Compound	Symmetry	Method	Result
tetragonal Y2Pt4AgAl3	P-4m2	r2SCAN	ε2^inter(3 eV) 7.8; ε2^inter(5 eV) 6.9
orthorhombic Cu8As2P	Immm	r2SCAN	ε2^inter(0.5 eV) 65; ε2^inter(0.75 eV) 45; ε2^inter(1 eV) 30; ε2^inter(1.25 eV) 26; ε2^inter(1.5 eV) 24; ε2^inter(2 eV) 17
Yb2Ge	Pnma	r2SCAN	ε2^inter(0.5 eV) 36; ε2^inter(0.75 eV) 36; ε2^inter(1 eV) 19; ε2^inter(1.25 eV) 13; ε2^inter(1.5 eV) 11; ε2^inter(2 eV) 19
Mg2ZrZn9	R-3m	r2SCAN	ε2^inter(3 eV) 26; ε2^inter(5 eV) 4.6